Simulation summary

formula  symmetry  theory  reflectance (450 nm) [%]  reflectance (550 nm) [%]  reflectance (633 nm) [%]  reflectance (650 nm) [%]
Ni$_5$U  F$\bar{4}$3m, cubic  r²SCAN  58  63  61  60
PdCeKSe$_3$  P2$_1$/m, monoclinic  r2SCAN+rVV10  24  26  27  27
GaPd$_4$Y$_2$Ge$_3$  P$\bar{4}$m2, tetragonal  r²SCAN  40  52  61  60
Zr$_2$Sc$_3$YN$_6$  C2/m, monoclinic  r²SCAN  19  4  33  50
Rh$_2$MgY  P4/mmm, tetragonal  r²SCAN  41  54  59  60
Nb$_3$InS$_6$  P6$_3$/mcm, hexagonal  r²SCAN  40  38  34  33
Pd$_4$Mg$_7$Sr$_3$  C2/m, monoclinic  r²SCAN  61  73  76  76
Sc$_6$SbAs$_2$Se$_3$  C2/m, monoclinic  r²SCAN  33  30  29  29
RhZr$_3$  P4/mmm, tetragonal  r²SCAN  53  61  65  65
Y$_3$P$_2$Te  P6$_3$/mmc, hexagonal  r2SCAN+rVV10  31  27  25  24
V8Fe  I4/mmm  r²SCAN  53  56  58  59
EuPdCd  Pnma  r²SCAN  49  53  57  57
CuCa$_2$Ge$_6$  Amm2, orthorhombic  r²SCAN  57  62  63  64
Zr2VMn3  P63/mmc  r²SCAN  52  55  57  57
Ca3AuAl3Si2  P-62m  r²SCAN  55  61  55  54
CuRhSc$_2$  Pmma, orthorhombic  r²SCAN  31  44  57  60
Rh$_3$Nb$_{12}$Ta  Pmmm, orthorhombic  r²SCAN  65  67  67  67
PtNi$_2$Cr  I$\bar{4}$m2, tetragonal  r²SCAN  64  62  62  62
ZrZnIn  C2/m  r²SCAN  44  45  48  49
Ga$_9$Zn$_2$La$_3$  Immm, orthorhombic  r²SCAN  61  61  62  62
Pd$_{21}$Sr$_2$As$_6$  Fm$\bar{3}$m, cubic  r²SCAN  46  53  58  59
MnNdGe  P4/nmm, tetragonal  r²SCAN  45  48  51  51
CoScBN  P4/nmm, tetragonal  r²SCAN  41  41  43  43
Pt$_3$PdCaB  P6/mmm, hexagonal  r²SCAN  53  58  60  59